Computed values

Task: estimate the r2SCAN result for Ag2ZnSiTe4 in I-4, #82.
Answer: density ρ 5.69 g/cm3, decomposition energy (negative if stable) -7 meV/atom and cohesive energy Ec 2.85 eV/atom